Calculated properties

one tantalum atom on an unsupported 1H-TaS2 monolayer with a pair of sulfur vacancies stacked directly above one another in the two faces, at its adsorption site
functional: rev-vdW-DF2
Hirshfeld moment of Ta: 0.00 μB
net spin moment: 0 μB

one Ta atom on a free-standing 1H-WSe2 sheet with a WSe3 vacancy complex cut from the top side, three Se neighbours of the missing W being absent, adsorbed state for incidence from below
functional: r²SCAN+rVV10
remark: the spin state depends on the k-mesh
Hirshfeld moment of Ta: 0.03 μB
net spin moment: 1 μB